Compound; Symmetry; Case; Method; Remark; Emission FWHM at 0 K for electron capture in charge state +2 [eV]
monoclinic hafnium oxide; P2_1/c, #14; Co interstitial, net spin 1 μB at charge +2 and 2 μB at charge +1; HISS; "a lower electronic state was found; such values missed their lab check"; 0.65